Within optB88-vdW on rev-vdW-DF2 geometries, an ordered monolayer of the phosphonic acid C12H24F3O3P (R-PO(OH)2 → RPO3H* + H*, R = 12,12,12-trifluorododecyl, H* on a surface anion) on bare m-ZrO2(-111) surface (4.51 molecules per square nanometre, with 2 in the computational cell) (remark: this kind of calculation missed its lab check; such changes were mostly too negative; a proton has passed between the heads, so the equation gives their average form) is found to have a work function shift relative to the uncoated surface, from the vacuum potential step in the absence of band bending of 0.80 eV.